Crystal	Symmetry	Case	Theory	Remark	Result
Sc₅MnCu₄	P4/mmm, No. 123	-	HSE06	doubtful: it includes the strain energy of another functional's geometry	formation energy from the elements -0.14 eV per atom
Hf2TiGeO8	P2/m	neutral O vacancy (next to 2 Hf and 1 Ti), 24-atom cell, from the pure elements	PBEsol	-	formation energy E_f 6.37 eV
MgPbBr₄	P2/m, No. 10	-	rVV10	-	formation energy from the elements -1.45 eV per atom
monoclinic YAM	-	V_Y⁰ center (site 4 of 4), 60-atom cell, chemical potentials of the pure elements	r2SCAN	-	formation energy E_f 15.10 eV
AgTeSe₄ (110)	P2/c, No. 13	11.9 Å thick layer	PBEsol	-	E_surf 0.10 J/m²
Ba₂AuAg₃Sn₄	P4̄m2, No. 115	V_Ba⁰ center, 30-atom cell, chemical potentials of the pure elements	optB88-vdW	doubtful: it includes the strain energy of another functional's geometry	formation energy E_f 3.65 eV
MgAl₂Se₄	I4̄, No. 82	Alᵢ⁰ center, 35-atom host supercell	r2SCAN	-	calculated width of the largest electronic gap close to E_F 1.199 eV; calculated HOMO-LUMO gap 0.445 eV
Au₄Ag₂Cd₃	C2/m, No. 12	-	HSE06	-	calculated bandgap energy 0.00 eV